DFT results

MS-PBEl gives Fe<sub>2</sub>Co<sub>2</sub>Al<sub>3</sub>Si (iron cobalt aluminum silicide) [P4/mmm] (+2% [001] uniaxial strain) a DOS within ~0.2 eV of E<sub>F</sub> of 0.516 states/eV per atom, an electron spin polarization in an energy window around E<sub>F</sub> of -32.03 % and a largest on-site spin moment of 0.454 μ_B.

v2-sregTM gives Sc<sub>3</sub>O (scandium oxide) [P6<sub>3</sub>22] (biaxial ε<sub>∥</sub> = +0.5%, (0001) plane) a DOS within ~0.2 eV of E<sub>F</sub> of 1.378 states/eV per atom.

HSE06 hybrid DFT predicts that ordered Sn<sub>0.375</sub>Ge<sub>0.25</sub>Si<sub>0.375</sub> [P3m1] (pressurized to 3 GPa) has a DOS within ~0.2 eV of E<sub>F</sub> of 0.118 states/eV per atom.

DFT-LDA gives NiGe (nickel germanide) [P2<sub>1</sub>3] a DOS within ~0.2 eV of E<sub>F</sub> of 0.399 states/eV per atom.

rev-vdW-DF2 gives La<sub>3</sub>Mg<sub>4</sub>Lu intermetallic [P4/mmm] (biaxial ε<sub>∥</sub> = +2.25%, (001) plane) a DOS within ~0.2 eV of E<sub>F</sub> of 1.100 states/eV per atom.

DFT (PBEsol) predicts that C<sub>2</sub>Ge<sub>3</sub>Pb [P3m1] (biaxial ε<sub>∥</sub> = -1.5%, (11-20) plane) has a DOS within ~0.2 eV of E<sub>F</sub> of 0.144 states/eV per atom, an elastic strain energy of 4.514 meV/atom and an average in-plane stress (tensile positive) of -2.796 GPa.

DFT (PBEsol) gives Ti2CrN3 [I4/mmm] (-0.75% biaxial strain in the (001) plane) a DOS within ~0.2 eV of E<sub>F</sub> of 0.344 states/eV per atom, an electron spin polarization in an energy window around E<sub>F</sub> of -15.31 %, a largest on-site spin moment of 2.013 μ_B, a MAE (positive for easy axis) of 0.028 meV/atom, a K<sub>u</sub> of 0.507 MJ/m³ and a m<sub>L</sub> (most magnetic element) of -0.036 μ_B.

rev-vdW-DF2 predicts that Hf2Ti2C3O [R-3m] (at 15 GPa) has a DOS within ~0.2 eV of E<sub>F</sub> of 0.378 states/eV per atom.

r2SCAN meta-GGA predicts that BaNdV<sub>2</sub>O<sub>5</sub> (barium neodymium vanadium oxide) [P4/mmm] (in the unit cell of BaNdMn<sub>2</sub>O<sub>5</sub>) (remark: doubtful: the cell isn't fully relaxed) has a DOS within ~0.2 eV of E<sub>F</sub> of 0.632 states/eV per atom, an electron spin polarization in an energy window around E<sub>F</sub> of 86.96 % and a largest on-site spin moment of 2.877 μ_B.

DFT-LDA gives HfMnRhCo intermetallic [F-43m] a DOS within ~0.2 eV of E<sub>F</sub> of 0.572 states/eV per atom, a mean carrier speed at the Fermi energy of 3.009 10⁵ m/s, an electron spin polarization in an energy window around E<sub>F</sub> of -5.50 % and a largest on-site spin moment of 3.518 μ_B.

r²SCAN+rVV10 predicts that Sn2Pb7Si [Cm] (at 2 GPa) has a DOS within ~0.2 eV of E<sub>F</sub> of 0.176 states/eV per atom.

DFT-LDA gives NbCo6Mo [P4/mmm] a DOS within ~0.2 eV of E<sub>F</sub> of 1.193 states/eV per atom, an electron spin polarization in an energy window around E<sub>F</sub> of -5.63 % and a largest on-site spin moment of 0.745 μ_B.